DFT results

crystal	space group	system	method	remark	substitutional energy [eV]
HfZrPtSe6	P3m1	Br_Se (site 6 of 6), 1 in 24	PET-MAD-S 1.6 (machine-learned potential)	doubtful: it includes the strain energy of another functional's geometry	0.38
In2TeSe	P-6m2	Zn_In (next to 1 In and 3 Te), 1 in 16	rev-vdW-DF2	-	0.36
Hf2TlC MAX phase	-	Ag_Tl, 1 in 8	HSE06 hybrid DFT	-	1.03
YSc4Ir5	P4/mmm	Mg_Sc (8-fold site), 1 in 16	r²SCAN+SOC	doubtful: it includes the strain energy of another functional's geometry	1.28
SrMgS2O8	R-3	F_O (3-fold site), 1 in 24	HSE06 hybrid DFT	-	1.28
K2NiF4-type Ba2ZrO4	-	Ge_O (next to 1 Zr), 1 in 20	HSE06 hybrid DFT	doubtful: it includes the strain energy of another functional's geometry	8.28
fischesserite Ag3AuSe2	-	Sb_Se, 1 in 8	PET-OMAD-S (machine-learned potential)	-	0.69
Ni3AuO	Pm-3m	Ga_Au, 1 in 7	DFT (PBEsol)	-	-0.91
B1 indium phosphide	-	Pt_In, 1 in 16	rVV10	doubtful: it includes the strain energy of another functional's geometry	-0.98
Pt2Cu3	C2/m	Zn_Pt, 1 in 12	r2SCAN meta-GGA	-	-0.60
cotunnite HfO2	Pnma	Sn substituting for Hf, 1 in 8	DFT (PBEsol)	-	6.10
TaMo3	P-1	W substituting for Mo (site 3 of 4), 1 in 24	HSE06 hybrid DFT	doubtful: it includes the strain energy of another functional's geometry	0.13
HfCo4Ge6	I-42m	Sb_Ge (site 1 of 2), 1 in 18	PET-OMat-S (machine-learned potential)	-	0.92
Ba3YSb3	C2/c	Ca_Ba (4-fold site), 1 in 12	DFT (PBEsol)	-	0.29
Sc2FeCo3	R-3m	Ni_Fe, 1 in 4	r²SCAN+rVV10	-	0.02
NbPt6In	P4/mmm	W substituting for Nb, 1 in 4	r²SCAN+SOC	doubtful: it includes the strain energy of another functional's geometry	2.28